Crystal  Space group  Method  Remark  Result
monoclinic Cd2Si2PSb2As  C2  HSE06  -  average distance d_avg from As to the 4 nearest atoms 2.562 Å; average distance d_avg from Sb to the 4 nearest atoms 2.665 Å
monoclinic ZnGePAs  Cc  HSE06  -  average distance d_avg from As to the 4 nearest atoms 2.450 Å
monoclinic Cd2Si2PSbAs2  C2  HSE06  -  average distance d_avg from As to the 4 nearest atoms 2.525 Å; average distance d_avg from Sb to the 4 nearest atoms 2.675 Å
Ga4AlAs2N3  P1  r²SCAN  -  average distance d_avg from As to the 4 nearest atoms 2.384 Å
monoclinic Zn3In3As2PTe3  Cm  HSE06  -  average distance d_avg from As to the 4 nearest atoms 2.589 Å; average distance d_avg from P to the 4 nearest atoms 2.513 Å
monoclinic ordered Ga0.75Al0.25As  Pm  r²SCAN  -  average distance d_avg from As to the 4 nearest atoms 2.455 Å
orthorhombic MgGeAsP  I212121  r²SCAN  -  average distance d_avg from As to the 4 nearest atoms 2.512 Å
rhombohedral Sr3VAsO8  R3m  r²SCAN  doubtful: two programs disagree under PBEsol  average distance d_avg from As to the 4 nearest atoms 1.690 Å
AgGeSiAsP2  P1  PBEsol  -  average distance d_avg from As to the 4 nearest atoms 2.458 Å
orthorhombic Ga3AlSb2As2  Amm2  r²SCAN  -  average distance d_avg from As to the 4 nearest atoms 2.501 Å
monoclinic Na6AsPS8  Pm  r²SCAN  -  average distance d_avg from As to the 4 nearest atoms 2.171 Å; average distance d_avg from P to the 4 nearest atoms 2.050 Å
monoclinic InAl7N5As3  Pm  r²SCAN  -  average distance d_avg from As to the 4 nearest atoms 2.348 Å